First-principles data

Task: estimate the PET-MAD result for Ag32 La1 Y31 (Im-3m, No. 229) (temperature: 1200).
Answer: max(αa, αb, αc) − min(αa, αb, αc) for 300–1200 K (MD, universal ML potential) 0.0 10⁻⁶/K

Q: What does PET-MAD give for Ga4 Sr1 (I4/mmm, No. 139) (temperature: 1200)?
A: The max(αa, αb, αc) − min(αa, αb, αc) for 300–1200 K (MD, universal ML potential) is 5.9 10⁻⁶/K.

Task: estimate the PET-MAD result for rock-salt ScBi (Fm-3m) (temperature: 1200).
Answer: max(αa, αb, αc) − min(αa, αb, αc) for 300–1200 K (MD, universal ML potential) 0.0 10⁻⁶/K

Task: estimate the PET-MAD result for RbAg3Al2 (Cmcm) (temperature: 1200).
Answer: max(αa, αb, αc) − min(αa, αb, αc) for 300–1200 K (MD, universal ML potential) 21.0 10⁻⁶/K